Calculated properties

Q: What does DFT-HSE06 give for ordered Cs$_{1.5}$Rb$_{1.5}$Bi [P3m1, trigonal] (+1.6% isotropic strain within the (0001) plane)?
A: The strain normal to the (0001) plane is -0.577 %.

Task: estimate the r²SCAN+rVV10 result for HgSnSeTe [P6$_{3}$mc, hexagonal] (at 1.5 gigapascals).
Answer: volume 31.3 Å³/atom

Task: estimate the DD-r²SCANH result for ordered GeSe$_{0.75}$Te$_{0.25}$ [Pm, monoclinic].
Answer: computed smallest direct gap 1.240 eV

Task: estimate the rMS-RPBEl result for V$_{6}$IrCo [I4/mmm, tetragonal].
Answer: net magnetic moment 0.16 μB/atom